DFT results

compound & symmetry & system & theory & remark & result \\
\hline
α-quartz SiO2 & P3221 & B on Si's site next to Ge on Si's site, net spin 1 μB at charge 0 and 0 μB at charge -1 & HISS & the carrier changes its orbital on the way; such barriers missed their lab check, and real ones can be far lower & Marcus-theory energy barrier to electron capture, initial charge 0 2.34 eV; non-radiative hole-capture barrier by Marcus theory, starting from charge state -1 0.04 eV \\
reaction Co(EtCp)2(g) + H2(g) + 2 SiH4(g) → CoSi2(s) + 7 C2H4(g) & - & - & r2SCAN+rVV10//rev-vdW-DF2 & this method missed its lab check, putting depositions too far uphill & ΔE_elec of reaction 0.38 eV; reaction Gibbs energy at 200 °C with all gaseous species at partial pressures of 1 bar -1.78 eV; reaction Gibbs energy at 300 °C with all gaseous species at partial pressures of 1 bar -2.31 eV; reaction Gibbs energy at 400 °C with all gaseous species at partial pressures of 1 bar -2.83 eV \\
InGaZnO4 & P2/m & W on Ga's site, Ga and Zn ordered in rows, charge +2, spin 1/2, about Cs symmetry, nucleus: W with 5 O at 1.84 to 2.11 Å, part of the defect and with the most spin & DD-PBE0 on HSE06 geometries & sensitive to the k-mesh & atomic spin population (Voronoi partitioning) 0.720 electrons \\
interstitial O atom in the vicinity of the a-HfO2/a-In3GaZn2O8 interface & - & 1.0 Å into the amorphous HfO2 from interface 1, bonded to 2 Hf + 1 O + 1 Zn at charge +2, bonded to 1 Hf + 1 In + 1 Zn at charge -2, Fermi level at the VBM of amorphous In3GaZn2O8, against O2 molecules & r2SCAN & one site in one model; includes a wider rearrangement of the stack; the defect moves or rebonds away from this site; not converged with the cell's size; not checked against measurements & formation energy of the +2 charge state 1.03 eV \\
freestanding monolayer 2H-WSe2 with NH3 at the Se site & - & - & dielectric-dependent range-separated hybrid r2SCAN & such values missed their lab check & (2+/+) charge transition level above the VBM 0.40 eV; (2+/+) charge transition level below the CBM 2.18 eV; defect level ε(+2/+1) with respect to the vacuum level -5.37 eV \\
an extra Sc atom in organosilicate glass (SiCOH) with one methyl group to three Si & - & mean over cells' lowest sites & HSE06 on r2SCAN geometries & not checked against measurements; the glass is a bond-switching model & (2+/+) charge transition level above the VBM 2.84 eV; (+/0) charge transition level above the VBM 5.40 eV \\
an extra Ag atom in amorphous InGaZnO4 & - & charge +2, mean over cells & HSE06 on r2SCAN geometries & not checked against measurements; a learned potential made the glass & overall barrier to travel 10 Å from the most stable position 2.59 eV \\
Re & P63/mmc & Mg migration by the vacancy mechanism, on Re's site, paired with a vacancy of Re & PBEsol on r2SCAN geometries & the same calculation in r2SCAN missed its lab check on differences between solutes & Ea for diffusion, equilibrium cv 5.00 eV; Q at fixed vacancy concentration 1.50 eV \\
Si & Fd-3m & Cd dopant on the Si lattice site at the positive (interstitial) Frank partial, Burgers vector 1/3⟨111⟩, line along ⟨110⟩, fault plane (111), core structure: 5/7 ring, with every atom fourfold, one defect per 15.4 Å of line & r2SCAN & - & distance between cadmium and its closest atom in the bulk, charge -1 2.48 Å; q_Löwdin(Cd), bulk, defect charge -1 1.28 e; local magnetic moment of Cd in the bulk host, charge state -1 (Hirshfeld partitioning) 0.14 μ_B \\
cation-codoped polar orthorhombic HfO2 containing Y (6.25% of cation sites) and V (6.25% of cation sites) & - & zero stress, single Hf28Y2V2O64 SQS, homogeneous polarization switching via Pbcm, O ions crossing the cation planes & r2SCAN+rVV10 & not checked against measurements & energy barrier for polarization reversal 134.5 meV per formula unit; energy difference between the reversed and initial states at fixed dopant positions 6.6 meV per formula unit; spontaneous polarization Ps (half the switched charge along c) 74.1 μC/cm2 \\
Te-substituted GaP (F-43m, P-site dopant fraction 6.25%, dopant concentration 1.5×10²¹ cm⁻³) & - & without spin-orbit coupling, periodic arrangement of neutral dopant atoms, undoped bulk r2SCAN cell dimensions & TASK on r2SCAN geometries & not checked against measurements & energy shift on doping of the lowest component of the split conduction band minimum -0.204 eV; unfolded spectral weight of the lowest component of the split conduction band minimum 81 %; energy shift on doping of the second-lowest component of the split conduction band minimum 0.173 eV; fraction of conduction-band-edge spectral weight in the second lowest of the split levels 11 % \\
ZrC & Fm-3m & Pd diffusing by the vacancy mechanism, Zr-site species + V_Zr pair, chemical-potential range cut off by elemental precipitation or spontaneous vacancies, stability against other compounds not imposed & PBEsol on r2SCAN geometries & the same calculation in r2SCAN missed its lab check; a lower path may be missing; diffusion in real samples may be far faster & Zr-rich activation energy for diffusion via equilibrium vacancies 9.30 eV; C-rich activation energy for diffusion via equilibrium vacancies 8.33 eV \\
CH3CH2OH* → CH3CH2O* + H* on Ru(0001) precovered with 5.9 Cl/nm² & - & 1.02 nm² surface supercell & rev-vdW-DF2 & not checked against measurements & reaction energy relative to isolated adsorbed species, without coadsorbate interactions 0.03 eV \\
hydroxylated monoclinic HfO2(-111), with 2.3 terminal OH and 2.3 bridging OH per nm² & - & band of the Mo-O stretch of O bonded to three Hf and Mo (mixed with the Mo-O stretch of OH bonded to Hf and Mo; Hf-O stretch of O bonded to three Hf and Mo; one mode per cell) at the reacting site after the step O-MoF5* + H2O → O-MoF4(OH)* + HF (earlier: MoF6 binds at O-H and loses F as HF), 1.3 nm² cell & r2SCAN+rVV10 & not checked against measurements; other bonds also changed, which the equation doesn't show; the product may have lower forms & IR intensity per cell with the field normal to the surface 65 km/mol \\
Al & Fm-3m & randomly distributed substitutional Ti on Al sites, defect-to-lattice-site ratio 12.0:100 & PBEsol & - & atomic RMSD from ideal lattice sites 0.07 Å; largest principal lattice strain in any cell vs. the perfect crystal at the same volume (±2 points) 0.7 % \\
surface-hydroxylated (0001) α-Al2O3 (areal density of bridging OH = 15.3 nm⁻²) & - & Ru atom (in a molecule with no bond to the surface; bonded to 7 C) of intact adsorbed tricarbonyl(2,3-dimethylbutadiene)ruthenium, adsorbed at a surface density of 0.73 × 10¹⁴ per cm² & r2SCAN ΔSCF on r2SCAN+rVV10 geometries & not checked against measurements; less sure for a transition metal in a compound & core-level Ru 3d5/2 binding-energy shift (relative to Ru bonded to 7 C in gaseous Ru(dmbd)(CO)3) -1.28 eV; initial-state part of the Ru 3d5/2 shift (relative to Ru bonded to 7 C in gaseous Ru(dmbd)(CO)3) -0.60 eV; final-state (screening) part of the Ru 3d5/2 shift (relative to Ru bonded to 7 C in gaseous Ru(dmbd)(CO)3) -0.68 eV \\
Ti-for-Sc substitution at the Al3Sc(111)‖bilayer-graphene coincidence interface & - & one solute atom per 0.87 nm², matched at 3:16 surface cells, rotated by 30°, graphene strained by 1.8% and 1.8% & rev-vdW-DF2 & not checked against measurements; an idealized interface, with no sites tried inside the graphene & solute segregation energy to the energetically preferred site from a substitutional site in bulk Al3Sc (negative if bound) -0.24 eV \\
ZrO2, tetragonal, S.G. P42/nmc, cation sites 12.5% La and 6.25% Mo & - & cell and ions relaxed to zero stress, single Zr26La4Mo2O64 SQS cell & LDA & the same calculation in r2SCAN+rVV10 missed its lab check; the tetragonal cell is distorted, and is tetragonal only on average & energy above the polar orthorhombic phase (Pca2_1) -47.7 meV per formula unit \\
(2×1)-reconstructed Ge(100) surface with one OH/H pair on every dimer and all OH on the same side of the row & - & etch step (*Ge)2(*GeH)Ge(OH) + HBr(g) → (*Ge)2(*GeH)GeBr + H2O(g) (HBr replacing OH), at the Ge coordinated before reaction to one O (1.80 Å) and three Ge (2.44, 2.45, 2.52 Å), the 1.80 Å bond breaking, 1.28 nm² cell & RPBE//r2SCAN+rVV10 & not checked against measurements & net energy change from isolated reactants to isolated products -0.75 eV; ΔE_rxn from isolated reactants to adsorbed products (before desorption) -0.85 eV; energy required to desorb the volatile reaction product 0.10 eV \\
tetragonal (P42/nmc) HfO2 with Y on 9.38% of the cation sites and P on 9.38% of the cation sites & - & stress-free, one quasi-random Hf26Y3P3O64 cell & PBEsol & the same calculation in r2SCAN+rVV10 missed its lab check; the tetragonal cell is distorted, and is tetragonal only on average & relative energy with respect to the monoclinic phase -48.9 meV per formula unit \\
a-In-Ga-O (cation ratio In:Ga = 3:1) & - & Ga atom (neighbours O at 1.81, 1.87 and 1.87 Å; H at 1.56 Å; nearest metal Ga at 3.04 Å; 1.56 Å from the defect) at an O vacancy holding one H (charge -1; as H on metal; the missing O was bonded to 2 In and 2 Ga; nearest metals Ga at 1.8 Å, In at 2.3 Å, In at 2.6 Å, Ga at 3.4 Å and Ga at 3.5 Å) & HSE06 on r2SCAN geometries & such values missed their lab check; a learned potential made the glass; the structure isn't a minimum in HSE06; it may ionize in a larger cell; metals trap two of the electrons, and in HSE06 such forms are almost never as stable as charge +1; includes a lasting rearrangement of the glass & gallium-71 quadrupolar coupling C_Q 20.6 MHz; quadrupolar asymmetry 0.68 \\
bare iridium (111) substrate & - & band of the skeletal bend at N bonded to two C and two Ir (mixed with the antisymmetric Ir-N stretch of N bonded to two C and two Ir; skeletal bend at Ir bonded to 9 Ir and N; the lower in wavenumber of 2 such; one mode per cell) at the reacting site after the step SiMe3* → SiMe2* + Me* (earlier: SiMe3(NMe2) dissociates at its bond to NMe2), 1.0 nm² supercell & r2SCAN+rVV10 & the product may have lower forms & share of the assigned vibration in the band 45 % \\
dissociation of adsorbed Al(CH3)2Cl into adsorbed Al(CH3)2 and adsorbed Cl on the Al-terminated (100) surface of RuAl precovered with 2.5 ethylcyclopentadienyl (EtCp) per nm² & - & 1.61 nm² surface supercell & rev-vdW-DF2 & the saddle has no imaginary mode on a rigid slab; the layer rearranges into a higher form than its reference, and a lower one may exist; the search may have missed a lower arrangement of the layer & Al-Cl bond length in the transition state (breaking bond) 3.41 Å; net Bader charge of the adsorbate at the transition state -0.06 e; ΔE_ZPE‡ for the forward reaction -0.04 eV \\
4H-SiC & - & Si-site Ir (Ir(Si)), 4H polytype, charge -1, spin 1, on the hexagonal site of Si, about Cs symmetry, nucleus: C with 3 Si at 1.84 Å and 1 Ir at 2.08 Å, 2.08 Å from the atom with the most spin & r2SCAN on HSE06 geometries & the ground state is unsure & atomic spin population (Voronoi partitioning) 0.156 electrons \\